First-principles data

RPBE predicts that a (001) slab of orthorhombic Cs2Pt4Ge3Si (Pnma) has a surface energy per unit area of 0.19 J m-2.
r2SCAN+rVV10 gives a (100) slab of monoclinic NaMg2GaTe4 (Pc) (remark: may be polar) a surface energy per unit area of 0.44 J m-2.
r2SCAN+rVV10 predicts that a (001) slab of triclinic Ta14S29 (P1) has a surface energy per unit area of 0.13 J m-2.
DFT (r2SCAN) gives a (101) slab of orthorhombic CsSrBr3 (Pnma) a surface energy per unit area of 0.20 J m-2.
DFT (r2SCAN) gives a (100) slab of cubic BiP7 (P213) a surface energy per unit area of 0.18 J m-2.
r2SCAN+rVV10 gives a (010) slab of orthorhombic Hg4SeS3 (Pmn21) a surface energy per unit area of 0.31 J m-2.
r2SCAN+rVV10 gives a (010) slab of orthorhombic H4Si2C2OF2 (Imm2) a surface energy per unit area of 0.12 J m-2.
r2SCAN+rVV10 predicts that the (101) surface of SnGe4 (I41/a) has a surface energy per unit area of 1.16 J m-2.
DFT (r2SCAN) predicts that a (221) slab of triclinic Sn5O6 (P-1) has a surface energy per unit area of 0.50 J m-2.
DFT (r2SCAN) gives a (120) slab of orthorhombic Hf2TiO6 (Pbca) a surface energy per unit area of 1.58 J m-2.
DFT (r2SCAN) predicts that the (001) surface of TiFe40Zn7 (Cm) has a surface energy per unit area of 1.09 J m-2.
DFT (r2SCAN) predicts that a (10-10) slab of hexagonal YCuAl (P-62m) has a surface energy per unit area of 1.53 J m-2.
DFT (r2SCAN) predicts that a (100) slab of orthorhombic PbTa2S4 (Pmc21) has a surface energy per unit area of 0.29 J m-2.
DFT (r2SCAN) predicts that a (110) slab of cubic ScPt2Zn (Fm-3m) has a surface energy per unit area of 1.22 J m-2.
DFT-PBEsol gives a (001) slab of monoclinic ZnReSiO2N2 (Cm) (remark: may be polar) a surface energy per unit area of 1.51 J m-2.
DFT (r2SCAN) predicts that the (21-30) surface of La3AlN (P63/mmc) has a surface energy per unit area of 0.98 J m-2.
DFT (r2SCAN) predicts that a (110) slab of orthorhombic Pt4Si (Cmmm) has a surface energy per unit area of 1.74 J m-2.
DFT (r2SCAN) predicts that a (100) slab of cubic MgTi4S8 (F-43m) has a surface energy per unit area of 0.31 J m-2.
DFT (r2SCAN) gives a (11-22) slab of trigonal Er6Cu6BeSi5 (P31m) a surface energy per unit area of 1.35 J m-2.
DFT (r2SCAN) gives a (110) slab of tetragonal Ru2Ta3O10 (P42/mnm) a surface energy per unit area of 1.17 J m-2.
r2SCAN+rVV10 predicts that a (113) slab of tetragonal Cs2(N3)I (P4/mbm) has a surface energy per unit area of 0.27 J m-2.
DFT (r2SCAN) predicts that a (20-21) slab of hexagonal Re3Co (P63/mmc) has a surface energy per unit area of 3.45 J m-2.
DFT (r2SCAN) predicts that the (0001) surface of MgHfO3 (R3c) (remark: may be polar) has a surface energy per unit area of 1.93 J m-2.
r2SCAN+rVV10 predicts that a (102) slab of tetragonal KTl4In5Se10 (I4/mcm) has a surface energy per unit area of 0.45 J m-2.